Relaxed structures from a DFT study of interstitial O near the interface of amorphous HfO2 on amorphous SiO2

They can include metastable forms and reference structures, such as a clean host or a free molecule. Learned potentials proposed many of the starting structures, and made any amorphous part.

A periodic cell (Hf80O301Si70, charge +2), relaxed in HSE06:
451
Lattice="11 11 0 -11 11 0 0 0 24.3671" pbc="T T T"
Hf -2.906 7.342 0.133
O -4.023 14.642 0.077
O 7.022 14.703 0.086
Hf -2.991 18.38 0.133
Hf 3.27 10.675 0.231
Hf -7.679 10.768 0.18
Si -3.019 13.37 0.193
Si 7.968 13.379 0.188
O 0.802 8.641 0.314
O 1.227 3.227 0.544
O 1.196 14.309 0.54
O 0.825 19.715 0.612
Hf -6.657 7.607 0.863
Hf 4.332 7.556 0.866
O -3.933 12.213 0.943
O 6.999 12.271 0.942
O -1.711 2.805 1.073
Hf -0.382 4.596 1.118
Hf -0.198 10.137 1.13
O -1.732 13.85 1.116
Hf -0.474 15.643 1.117
O 6.216 8.025 1.212
O -4.729 8.032 1.268
O -9.336 11.233 1.253
O 1.531 11.237 1.301
O -1.977 8.811 1.395
O -1.999 19.707 1.411
Hf -0.186 21.42 1.39
O -2.221 5.83 1.453
Hf -3.876 10.001 1.476
Hf 7.245 10.096 1.491
O -2.301 16.839 1.499
O -7.538 9.267 1.837
O 3.441 9.262 1.831
O 3.978 11.844 1.851
O -7.044 11.916 1.853
Hf 2.334 13.078 1.927
O 8.98 11.132 1.979
O -2.012 11.312 1.958
Hf -8.826 13.064 2.078
O 0.702 5.776 2.297
O 0.6 16.823 2.315
O 3.445 17.701 2.42
O 3.493 6.663 2.464
O -6.829 14.379 2.558
O 4.055 14.369 2.555
Hf -5.387 12.943 2.708
Hf 5.64 12.954 2.722
O 0.124 1.329 2.816
O 0.342 8.873 2.766
O -5.248 10.766 2.895
O 5.813 10.814 2.943
O -1.048 10.865 2.948
O 0.359 13.083 2.894
O 7.348 14.037 2.963
O -3.657 14.051 2.992
O 0.18 20.129 2.998
Hf -1.775 1.875 3.095
O -1.183 4.107 3.209
Hf -3.055 4.986 3.189
Hf 1.702 7.502 3.24
Hf -1.87 13.037 3.215
Hf -3.135 16.05 3.238
Hf 1.617 18.622 3.16
O 7.513 9.144 3.311
O -3.384 9.299 3.34
O 1.145 14.221 3.325
O -1.262 15.151 3.308
O 1.467 3.381 3.439
Hf -1.683 19.314 3.425
Hf -1.567 8.425 3.464
Hf -7.344 10.431 3.471
Hf 3.681 10.434 3.502
O -4.973 5.572 3.563
Hf 4.037 5.069 3.713
Hf 4.076 16.161 3.681
O -5.021 16.537 3.692
O -8.508 11.981 3.913
O 2.486 12.022 3.88
Hf 0.389 4.934 4.334
O -2.637 6.756 4.273
O -0.06 7.079 4.421
O -8.263 8.718 4.414
O 2.775 8.74 4.444
O 8.167 11.599 4.365
O -2.957 11.762 4.407
Hf 0.291 16.063 4.377
O -2.626 17.689 4.35
O -0.067 18.132 4.431
O 2.195 16.914 4.493
O 2.215 5.913 4.597
O -5.658 12.646 4.632
O 5.352 12.724 4.643
Hf -4.413 10.223 4.841
Hf 6.652 10.101 4.866
Hf 1.129 1.952 5.048
O -0.99 2.321 5.146
Hf 1.179 12.915 5.148
O -6.406 10.204 5.205
O 4.659 10.187 5.207
O -0.97 13.287 5.174
O -7.091 14.869 5.347
O 3.886 14.901 5.292
O -1.738 20.113 5.322
O -3.33 4.483 5.379
O -4.865 8.261 5.397
O -1.591 9.128 5.359
O 6.128 8.171 5.473
O -3.341 15.449 5.484
O 4.527 17.306 5.527
Hf -4.388 6.332 5.598
O 4.469 6.284 5.609
O -10.716 11.154 5.725
O 1.295 14.896 5.715
O 1.295 3.861 5.839
O 0.317 11.156 5.768
Hf -4.472 17.222 5.795
O -0.812 5.269 6.019
Hf -6.885 8.394 6.13
Hf 4.107 8.378 6.148
Hf -1.803 11.32 6.069
Hf 9.2 11.326 6.081
O -0.828 16.327 6.063
Hf -1.125 7.265 6.219
Hf -1.182 18.345 6.249
Hf -6.545 13.186 6.368
Hf 4.497 13.257 6.378
Hf -1.941 3.614 6.555
Hf 2.768 5.139 6.611
O -8.563 12.633 6.638
Hf -1.906 14.607 6.62
Hf 2.771 16.154 6.57
O -3.702 10.659 6.675
O 7.294 10.656 6.698
O 2.47 12.678 6.669
O -2.943 6.808 7.031
O 0.479 8.005 7.146
O 8.382 12.83 7.14
O -2.942 17.834 7.098
O 0.463 19.045 7.137
O -2.6 12.823 7.161
Hf 0.824 21.08 7.29
O -8.222 9.716 7.35
O 2.756 9.734 7.359
Hf 0.79 10.038 7.352
O 3.114 18.027 7.365
O 3.16 7.02 7.466
O -6.089 11.547 7.539
O 4.894 11.595 7.539
O -5.069 13.875 7.596
O 5.961 13.919 7.606
O 9.796 10.318 7.78
O -1.23 10.381 7.803
O 3.444 3.672 7.946
O -5.918 8.72 7.886
O 5.07 8.761 7.899
O 3.458 14.708 7.924
O 0.007 3.041 8.007
O 1.274 5.493 8.041
O 0.039 14.075 7.967
O 1.284 16.487 8.009
O -5.13 16.777 8.045
O -5.173 5.791 8.137
Hf 6.779 11.984 8.242
Hf -4.219 11.986 8.25
O -2.193 4.277 8.441
Hf 1.829 2.253 8.533
O -2.185 15.263 8.494
Hf 1.845 13.259 8.578
O -10.117 11.475 8.729
O 0.881 11.498 8.745
Hf 1.692 7.392 8.818
Hf 1.694 18.399 8.78
Hf -3.204 6.047 8.939
Hf -6.96 10.331 8.952
Hf 4.038 10.346 8.953
Hf -3.186 17.06 8.986
Hf -0.183 4.626 9.225
O -1.196 6.504 9.245
Hf -5.873 15.006 9.247
Hf -0.158 15.642 9.238
O -1.177 17.508 9.228
Hf 4.902 7.378 9.341
Hf 5.131 15.037 9.263
Hf -6.063 7.372 9.362
O 0.436 8.959 9.533
O -7.658 12.262 9.5
O 3.35 12.283 9.52
O -7.797 8.472 9.642
O -4.888 10.443 9.589
O 6.1 10.458 9.585
O 8.434 12.135 9.645
O 0.45 19.934 9.569
O 3.194 8.494 9.668
O -2.565 12.162 9.666
O -4.034 7.616 9.817
O 6.929 7.62 9.797
Hf 10.08 10.829 9.754
Hf -0.932 10.866 9.78
O 3.819 5.782 9.918
O 3.797 16.799 9.926
O -5.017 13.217 10.046
O 5.973 13.222 10.058
O -4.095 4.638 10.197
O -4.123 15.648 10.194
O 1.385 3.538 10.271
O 1.392 14.535 10.285
O 1.085 6.282 10.511
O 1.077 17.249 10.469
Hf -3.024 13.938 10.613
Hf 7.97 13.912 10.603
O -1.923 9.299 10.66
O 9.076 9.274 10.655
O -1.164 3.709 10.874
Hf -0.585 7.7 10.886
O -1.146 14.714 10.892
Hf -0.57 18.68 10.882
Hf -3.934 9.362 11.016
Hf 7.061 9.361 10.998
O -7.007 14.633 10.997
O 3.994 14.651 11.019
O -0.189 0.919 11.168
O -0.182 11.938 11.197
O -5.865 8.336 11.296
O 5.126 8.343 11.28
O -7.092 10.576 11.251
O 3.903 10.59 11.271
Hf -6.819 12.662 11.4
Hf 4.198 12.675 11.416
Hf 2.604 5.065 11.461
Hf 2.609 16.087 11.464
O -2.044 17.629 11.818
Hf 0.265 2.637 11.903
O -2.008 6.674 11.895
Hf 0.28 13.649 11.944
O 7.351 10.902 12.149
Si -6.812 9.307 12.21
Si 4.191 9.309 12.212
O -3.645 10.908 12.167
O -8.638 12.893 12.339
O 2.374 12.907 12.368
O 7.857 13.44 12.459
O -3.15 13.452 12.465
O 0.352 7.965 12.564
O 0.382 18.803 12.567
O 7.277 8.194 12.94
O -5.568 12.563 12.894
O 5.443 12.562 12.912
O 1.056 4.365 12.953
O 3.504 5.894 13.008
O -3.729 8.222 12.986
O -8.081 8.715 13.003
O 2.949 8.703 13.041
O 1.03 15.377 13.014
O 3.51 16.939 12.991
Si -4.005 12.197 13.059
Si 7.006 12.185 13.054
Si -2.586 7.075 13.324
Si -2.608 18.014 13.26
O -5.776 9.744 13.409
O 5.243 9.731 13.404
O 0.321 1.958 13.783
Si -9.165 12.443 13.843
O 0.342 12.947 13.82
Si 1.857 12.433 13.871
O -9.078 10.868 13.965
O 1.962 10.86 13.991
O -3.268 5.873 14.146
Si 0.07 7.646 14.112
Si 6.196 8.65 14.126
O -3.297 16.804 14.067
Si 0.06 18.581 14.123
O -1.328 4.185 14.223
Si -4.819 8.687 14.161
O -1.549 18.741 14.247
O -1.532 7.819 14.306
Si 0.264 4.593 14.405
Si 4.351 6.031 14.371
O -5.624 7.331 14.436
O 5.396 7.289 14.372
Si -8.729 9.371 14.354
Si 2.314 9.365 14.395
O -1.333 15.181 14.367
Si 4.337 17.067 14.368
Si 0.265 15.576 14.49
O 0.451 6.175 14.606
O -3.581 11.926 14.59
O 7.454 11.899 14.573
O -5.937 15.591 14.614
O 5.083 15.641 14.581
O 0.451 17.154 14.73
O 2.825 13.125 14.936
O -8.204 13.153 14.9
O 0.934 19.675 14.908
O 0.983 8.664 14.953
Si -2.571 4.767 15.112
Si -2.627 15.794 15.155
O -3.927 9.402 15.301
O 7.09 9.353 15.269
O -7.642 9.342 15.538
O 3.387 9.346 15.599
O -3.76 3.83 15.714
Si 7.643 10.833 15.745
Si -3.287 10.863 15.745
O -3.783 14.809 15.748
O 3.46 17.299 15.726
O 0.72 3.927 15.799
O 3.545 6.326 15.762
O 0.74 14.89 15.871
Si 5.628 14.945 15.944
Si -5.401 14.882 15.978
O -1.72 10.942 16.179
O 9.167 10.91 16.301
O -6.068 13.43 16.285
O 4.994 13.489 16.256
O -1.835 5.428 16.384
Si -7.627 13.004 16.4
Si 3.464 13.009 16.412
O -2.036 16.629 16.404
O 0.261 1.49 16.825
O -7.963 11.529 16.936
O 0.386 12.421 16.87
Si -7.635 9.966 17.024
O 6.718 11.239 16.994
O 3.25 11.535 16.999
Si 0.874 2.988 17.101
Si 3.376 9.947 17.095
O -4.037 11.27 17.106
Si 4.324 6.229 17.189
Si 0.961 13.937 17.153
O -5.934 15.78 17.232
O 5.08 15.857 17.186
Si 4.161 17.203 17.189
O 5.574 7.248 17.35
O 2.473 2.944 17.367
Si -0.937 11.646 17.421
O 2.562 13.932 17.391
O -5.786 7.392 17.496
Si 9.993 11.694 17.46
O -6.178 9.912 17.616
O 4.761 9.675 17.819
Si -2.118 5.723 17.935
O -8.587 9.079 17.973
O 2.32 9.151 18.023
Si -2.015 16.749 18.004
O -3.475 6.52 18.062
Si 6.153 10.34 18.186
Si -4.793 10.373 18.189
O -1.774 12.78 18.247
O 9.124 12.835 18.244
O 3.27 6.62 18.345
O 3.032 17.448 18.326
O 0.129 3.513 18.449
O -0.913 6.61 18.499
O 7.084 9.064 18.531
O -0.626 10.516 18.542
O 0.243 14.425 18.525
O -0.672 17.503 18.478
Si -4.591 7.505 18.575
Si 6.529 7.544 18.619
O -4.004 9.011 18.571
O 10.413 10.636 18.613
O -3.22 17.592 18.577
O -2.204 15.302 18.676
O -2.32 4.364 18.772
Si 2.616 18.868 19.03
Si -1.334 3.134 19.059
Si 2.596 7.922 19.054
Si -1.252 14.083 19.063
O -5.007 11.253 19.506
O 5.98 11.277 19.468
O 1.208 7.465 19.654
O 1.25 18.645 19.801
Si -0.344 7.21 19.866
Si -0.289 18.236 19.861
O 5.806 7.222 20.026
O -5.049 7.068 20.073
O -7.293 8.349 20.144
Si -1.079 10.2 20.062
Si 9.899 10.203 20.087
O -1.125 19.593 20.161
O 3.523 8.43 20.303
O -1.06 8.606 20.275
O -2.549 10.76 20.422
O 8.427 10.777 20.41
O -1.342 2.889 20.676
Si -3.957 11.495 20.684
Si 7.022 11.517 20.656
O -1.328 13.889 20.685
O -3.782 13.078 20.837
O 7.195 13.102 20.806
O -0.571 6.139 21.072
Si -6.25 7.521 21.058
Si 4.664 7.589 21.092
O -0.034 10.938 21.069
O -0.523 17.189 21.087
O -0.108 21.85 21.196
Si -2.652 2.861 21.633
Si -2.635 13.862 21.645
O 3.93 6.272 21.68
O 3.938 17.262 21.666
O -3.183 4.335 22.022
O -4.639 10.932 22.029
O 6.334 10.951 21.991
O -3.198 15.322 22.033
O -5.592 8.457 22.233
O 5.396 8.479 22.26
O 1.091 7.448 22.455
Si 0.468 11.337 22.533
O 0.967 1.852 22.584
Si -0.293 6.54 22.614
Si -10.589 11.315 22.637
O 1.032 12.87 22.559
O -5.811 15.215 22.642
Si -0.375 17.602 22.642
O 2.586 4.088 22.742
O 5.217 15.237 22.662
O 0.992 18.52 22.655
Si 3.86 5.125 22.831
O 2.617 15.101 22.757
Si 3.887 16.144 22.844
O 1.773 10.277 22.858
Si -4.85 9.683 22.983
Si 6.108 9.74 22.988
O -9.285 10.273 22.974
O -2.426 13.073 23.07
O 8.518 13.056 23.051
O -1.627 18.459 23.122
Si -4.304 4.64 23.155
O -1.494 7.429 23.182
Si -4.338 15.608 23.157
Si 1.655 8.638 23.343
Si 1.978 2.772 23.471
Si 1.955 13.826 23.496
O -4.205 6.172 23.587
O -4.252 17.125 23.622
Si 1.577 19.678 23.573
O -0.155 5.317 23.674
O -0.543 11.008 23.72
O -0.276 16.356 23.691
O -7.819 8.611 23.83
O 3.209 8.594 23.791
O -3.491 9.285 23.768
O 7.459 9.356 23.802
O 10.444 11.023 23.868
O -7.882 12.75 24.005
O 3.896 5.896 24.245
O 5.208 10.31 24.228
O 3.034 12.808 24.19
O 3.937 16.928 24.247
O -5.709 10.202 24.29

A periodic cell (Hf80O301Si70, charge +1, net moment 1 μB), relaxed in HSE06:
451
Lattice="11 11 0 -11 11 0 0 0 24.3671" pbc="T T T"
Hf -2.909 7.336 0.118
O -4.011 14.645 0.072
O 7.028 14.705 0.077
Hf -2.984 18.374 0.147
Hf 3.264 10.719 0.247
Hf -7.673 10.775 0.188
Si -3.012 13.369 0.191
Si 7.971 13.379 0.184
O 0.763 8.639 0.291
O 1.236 3.23 0.545
O 1.172 14.303 0.551
O 0.822 19.738 0.611
Hf -6.669 7.603 0.878
Hf 4.327 7.581 0.866
O -3.928 12.213 0.936
O 6.997 12.272 0.928
O -1.705 2.806 1.063
Hf -0.38 4.602 1.118
Hf -0.198 10.142 1.135
O -1.721 13.832 1.108
Hf -0.441 15.638 1.142
O 6.219 8.024 1.21
O -9.332 11.251 1.249
O -4.74 8.022 1.251
O 1.523 11.225 1.299
O -2.225 5.816 1.432
O -1.991 8.784 1.381
O -1.993 19.716 1.41
Hf -0.184 21.436 1.397
Hf -3.88 9.992 1.469
Hf 7.246 10.098 1.488
O -2.3 16.849 1.513
O -7.528 9.282 1.846
O 3.428 9.261 1.842
O -7.033 11.926 1.854
O 3.953 11.859 1.87
O 8.978 11.144 1.975
O -2.036 11.259 1.976
Hf 2.249 13.096 2.014
Hf -8.815 13.073 2.083
O 0.702 5.779 2.299
O 0.616 16.872 2.299
O 3.435 17.707 2.435
O 3.502 6.665 2.463
O 4.123 14.378 2.534
O -6.817 14.387 2.558
O 0.353 8.854 2.749
Hf -5.362 12.954 2.708
Hf 5.635 12.959 2.707
O 0.127 1.333 2.817
O -5.232 10.78 2.9
O 5.814 10.808 2.934
O 0.284 12.837 2.932
O -1.117 10.728 2.957
O 7.358 14.031 2.952
O -3.634 14.054 2.983
O 0.182 20.148 3.003
Hf -1.774 1.883 3.094
O -1.185 4.114 3.205
Hf -3.068 4.985 3.169
Hf 1.717 7.508 3.247
Hf -1.815 13.019 3.198
Hf -3.109 16.036 3.248
Hf 1.616 18.639 3.18
O 7.519 9.145 3.309
O -3.408 9.263 3.326
O -1.216 15.153 3.275
O 1.467 3.387 3.439
Hf -1.567 8.426 3.448
O 1.481 14.456 3.4
Hf -1.677 19.313 3.423
Hf -7.325 10.447 3.481
Hf 3.693 10.438 3.502
O -4.992 5.554 3.558
Hf 4.053 5.077 3.713
Hf 4.046 16.129 3.672
O -5.003 16.538 3.688
O -8.5 11.991 3.916
O 2.518 12.006 3.906
Hf 0.386 4.943 4.333
O -2.645 6.745 4.252
O -0.059 7.084 4.425
O -8.253 8.748 4.425
O 8.174 11.602 4.364
O -2.938 11.754 4.401
Hf 0.361 16.043 4.355
O -2.627 17.696 4.362
O -0.066 18.131 4.417
O 2.777 8.739 4.461
O 2.209 16.968 4.546
O 2.22 5.914 4.598
O -5.653 12.665 4.631
O 5.358 12.721 4.637
Hf -4.387 10.211 4.838
Hf 6.66 10.108 4.859
Hf 1.132 1.962 5.048
O -0.987 2.329 5.145
Hf 1.164 12.996 5.052
O -6.378 10.209 5.209
O 4.672 10.185 5.21
O -0.988 13.328 5.186
O -7.089 14.876 5.348
O 3.884 14.907 5.304
O -1.727 20.115 5.32
O -3.337 4.474 5.368
O -4.855 8.26 5.405
O -1.61 9.121 5.352
O 6.142 8.178 5.476
O -3.335 15.452 5.478
O 4.536 17.312 5.538
Hf -4.392 6.327 5.575
O 4.481 6.289 5.606
O -10.711 11.162 5.722
O 0.307 11.196 5.703
O 1.295 3.869 5.839
O 1.28 14.914 5.805
Hf -4.456 17.232 5.78
O -0.817 5.275 6.015
O -0.816 16.325 6.045
Hf -6.875 8.393 6.128
Hf 4.121 8.381 6.148
Hf 9.204 11.331 6.08
Hf -1.8 11.354 6.065
Hf -1.128 7.279 6.216
Hf -1.17 18.329 6.234
Hf -6.537 13.195 6.366
Hf 4.482 13.243 6.36
Hf -1.949 3.623 6.542
Hf 2.771 5.148 6.609
O -8.556 12.641 6.636
O 2.458 12.681 6.636
Hf -1.896 14.63 6.619
Hf 2.773 16.165 6.582
O -3.691 10.668 6.678
O 7.299 10.66 6.696
O -2.947 6.796 7.022
O 0.475 8.043 7.137
O 8.384 12.835 7.139
O -2.93 17.823 7.099
O 0.467 19.046 7.138
O -2.6 12.84 7.167
O -8.218 9.722 7.349
Hf 0.814 10.086 7.26
Hf 0.829 21.081 7.279
O 2.767 9.725 7.351
O 3.133 18.035 7.391
O 3.17 7.023 7.471
O -6.086 11.556 7.539
O 4.892 11.59 7.537
O -5.068 13.883 7.6
O 5.951 13.912 7.6
O 9.803 10.324 7.778
O -1.196 10.382 7.774
O -5.913 8.731 7.888
O 5.078 8.767 7.902
O 3.456 14.707 7.932
O 0.021 3.044 8.012
O 3.442 3.683 7.95
O 1.263 5.52 8.025
O 0.029 14.072 8.007
O 1.287 16.501 8.033
O -5.181 5.786 8.148
O -5.129 16.781 8.056
Hf -4.211 11.987 8.247
Hf 6.776 11.989 8.234
O -2.186 4.279 8.434
Hf 1.837 2.254 8.529
Hf 1.849 13.265 8.533
O -2.181 15.267 8.507
O -10.108 11.472 8.722
O 0.909 11.484 8.704
Hf 1.681 7.424 8.8
Hf 1.695 18.408 8.789
Hf -3.207 6.045 8.931
Hf -6.957 10.336 8.948
Hf 4.031 10.352 8.949
Hf -3.185 17.058 8.989
Hf -0.176 4.636 9.214
O -1.202 6.51 9.243
O -1.179 17.51 9.246
Hf 4.903 7.381 9.336
Hf -5.867 15.011 9.251
Hf 5.131 15.032 9.255
Hf -0.152 15.647 9.254
Hf -6.068 7.375 9.356
O -7.653 12.268 9.504
O 3.346 12.291 9.516
O -7.796 8.485 9.65
O 0.429 8.962 9.564
O -4.886 10.445 9.588
O 6.096 10.465 9.588
O 8.436 12.132 9.641
O 0.447 19.941 9.578
O 3.192 8.498 9.667
Hf 10.088 10.826 9.748
O -2.556 12.142 9.663
O -4.037 7.614 9.813
O 6.93 7.621 9.802
Hf -0.894 10.836 9.753
O 3.832 5.782 9.927
O 3.792 16.805 9.933
O -5.014 13.215 10.05
O 5.978 13.221 10.054
O -4.087 4.632 10.193
O -4.115 15.64 10.198
O 1.393 3.552 10.269
O 1.405 14.547 10.293
O 1.089 6.291 10.495
O 1.08 17.265 10.487
Hf -3.011 13.924 10.6
Hf 7.977 13.91 10.595
O -1.922 9.295 10.657
O 9.074 9.278 10.655
O -1.159 3.714 10.868
Hf -0.585 7.692 10.889
O -1.141 14.711 10.903
Hf -0.573 18.684 10.888
Hf -3.929 9.363 11.004
Hf 7.059 9.366 10.99
O -7.004 14.635 11.003
O 4.005 14.655 11.022
O -0.184 0.928 11.159
O -0.154 11.935 11.159
O -5.862 8.338 11.297
O 5.125 8.347 11.28
O -7.087 10.583 11.256
O 3.897 10.593 11.27
Hf 2.608 5.074 11.45
Hf -6.808 12.666 11.399
Hf 4.201 12.679 11.405
Hf 2.611 16.087 11.458
O -2.041 17.631 11.834
Hf 0.272 2.645 11.89
O -2.012 6.667 11.901
Hf 0.293 13.64 11.927
Si -6.811 9.309 12.207
Si 4.187 9.311 12.208
O -3.653 10.895 12.178
O 7.351 10.897 12.157
O -8.634 12.892 12.338
O 2.384 12.906 12.371
O -3.14 13.438 12.455
O 7.861 13.438 12.453
O 0.356 7.945 12.57
O 0.371 18.819 12.58
O 7.273 8.197 12.944
O -5.562 12.569 12.901
O 5.444 12.564 12.907
O 1.051 4.372 12.951
O 3.501 5.895 13.011
O -3.733 8.219 12.986
O -8.086 8.719 12.996
O 2.945 8.701 13.037
O 1.022 15.37 13.017
O 3.506 16.939 12.996
Si -4.001 12.194 13.059
Si 7.006 12.187 13.05
Si -2.59 7.074 13.326
Si -2.612 18.018 13.27
O -5.785 9.742 13.417
O 5.234 9.733 13.405
O 0.319 1.968 13.775
Si -9.172 12.439 13.836
O 0.34 12.938 13.807
Si 1.856 12.43 13.866
O -9.109 10.863 13.958
O 1.955 10.855 13.99
Si 0.068 7.638 14.117
Si 6.189 8.654 14.124
O -3.302 16.809 14.078
Si 0.052 18.581 14.132
O -1.334 4.183 14.225
O -3.272 5.875 14.153
Si -4.821 8.687 14.159
O -1.534 7.817 14.308
Si -8.739 9.37 14.346
O -1.556 18.745 14.264
Si 0.259 4.588 14.403
Si 4.347 6.033 14.372
O -5.626 7.331 14.444
O 5.392 7.292 14.374
Si 2.311 9.361 14.39
O -1.343 15.176 14.38
Si 4.333 17.068 14.369
Si 0.257 15.569 14.486
O 0.444 6.168 14.621
O -3.575 11.928 14.593
O 7.45 11.907 14.574
O -5.941 15.592 14.618
O 5.082 15.643 14.582
O 0.438 17.148 14.73
O -8.208 13.133 14.903
O 2.819 13.117 14.939
O 0.936 19.665 14.921
O 0.982 8.657 14.954
Si -2.574 4.768 15.114
Si -2.633 15.798 15.163
O -3.925 9.401 15.299
O 7.079 9.359 15.269
O -7.649 9.352 15.528
O 3.384 9.346 15.594
O -3.762 3.83 15.718
Si 7.638 10.838 15.742
Si -3.279 10.859 15.742
O 3.456 17.297 15.728
O 0.716 3.917 15.796
O 3.545 6.327 15.765
O -3.789 14.811 15.757
O 0.738 14.884 15.868
Si 5.626 14.944 15.943
Si -5.407 14.879 15.98
O -1.71 10.934 16.172
O 9.162 10.908 16.3
O -6.073 13.426 16.285
O 4.993 13.487 16.252
O -1.837 5.426 16.387
Si -7.631 12.996 16.402
Si 3.463 13.006 16.411
O -2.043 16.635 16.413
O 0.258 1.482 16.827
O 0.392 12.413 16.869
Si -7.633 9.962 17.017
O 6.718 11.244 16.997
O -7.964 11.526 16.953
O 3.259 11.533 17.003
Si 0.869 2.982 17.099
Si 3.38 9.945 17.091
O -4.018 11.26 17.111
Si 0.961 13.932 17.15
Si 4.326 6.228 17.191
O -5.943 15.773 17.237
O 5.074 15.851 17.188
Si 4.152 17.195 17.192
O 2.468 2.941 17.365
O 5.582 7.237 17.35
Si -0.933 11.639 17.418
O 2.563 13.929 17.39
O -5.8 7.385 17.51
Si 9.986 11.69 17.461
O -6.165 9.907 17.583
O 4.767 9.664 17.808
Si -2.125 5.722 17.937
O -8.576 9.07 17.969
O 2.323 9.154 18.021
Si -2.017 16.746 18.014
O -3.487 6.512 18.058
Si 6.156 10.334 18.183
Si -4.79 10.365 18.183
O -1.772 12.776 18.238
O 9.117 12.834 18.239
O 3.275 6.624 18.348
O 3.019 17.435 18.326
O 0.123 3.509 18.446
O -0.926 6.614 18.502
O 7.093 9.059 18.518
O -0.624 10.513 18.543
O 0.243 14.419 18.522
O -0.675 17.5 18.491
Si -4.601 7.494 18.583
Si 6.532 7.543 18.622
O -4.013 9 18.58
O 10.402 10.634 18.617
O -3.222 17.584 18.596
O -2.205 15.295 18.672
O -2.325 4.362 18.772
Si 2.615 18.859 19.029
Si -1.34 3.131 19.056
Si 2.596 7.926 19.053
Si -1.252 14.076 19.059
O -5.018 11.248 19.496
O 5.975 11.258 19.473
O 1.204 7.466 19.639
O 1.248 18.649 19.8
Si -0.345 7.21 19.867
Si -0.289 18.234 19.873
O 5.803 7.24 20.029
O -5.052 7.052 20.081
O -7.291 8.337 20.139
Si -1.084 10.202 20.064
Si 9.895 10.202 20.096
O -1.124 19.593 20.169
O 3.517 8.435 20.305
O -1.059 8.607 20.278
O -2.561 10.753 20.406
O 8.419 10.766 20.419
O -1.349 2.883 20.671
Si -3.967 11.491 20.675
Si 7.013 11.505 20.664
O -1.333 13.881 20.679
O -3.787 13.073 20.824
O 7.189 13.091 20.8
O -0.558 6.135 21.069
Si -6.254 7.51 21.064
Si 4.659 7.596 21.097
O -0.053 10.95 21.074
O -0.516 17.19 21.1
O -0.111 21.858 21.198
Si -2.661 2.855 21.627
Si -2.641 13.857 21.639
O 3.93 6.272 21.672
O 3.93 17.256 21.674
O -3.199 4.328 22.006
O -4.648 10.929 22.018
O 6.32 10.949 22
O -3.205 15.318 22.019
O -5.601 8.459 22.228
O 5.385 8.481 22.269
O 1.094 7.465 22.442
Si 0.449 11.348 22.542
O 0.973 1.859 22.58
Si -0.282 6.546 22.612
Si -10.585 11.323 22.639
O 1.012 12.882 22.566
O -5.81 15.222 22.649
O 2.59 4.095 22.744
O 5.205 15.229 22.666
Si -0.372 17.604 22.659
O 0.994 18.526 22.662
Si 3.862 5.134 22.835
O 2.603 15.103 22.776
O 1.756 10.293 22.856
Si 3.877 16.138 22.856
Si -4.855 9.682 22.979
Si 6.101 9.738 23.003
O -9.282 10.28 22.968
O 8.516 13.055 23.044
Si -4.312 4.636 23.147
O -2.434 13.069 23.06
O -1.625 18.465 23.128
O -1.502 7.42 23.162
Si -4.332 15.61 23.155
Si 1.644 8.657 23.342
Si 1.986 2.776 23.472
Si 1.944 13.821 23.515
O -4.214 6.17 23.566
O -4.239 17.128 23.612
Si 1.577 19.689 23.577
O -0.138 5.328 23.674
O -0.564 11.019 23.725
O -0.274 16.361 23.706
O -7.82 8.617 23.84
O 3.193 8.617 23.799
O -3.495 9.28 23.754
O 7.461 9.355 23.801
O 10.448 11.037 23.87
O -7.871 12.753 23.995
O 3.896 5.918 24.24
O 5.208 10.301 24.249
O 3.022 12.805 24.191
O -5.705 10.211 24.285
O 3.932 16.929 24.254
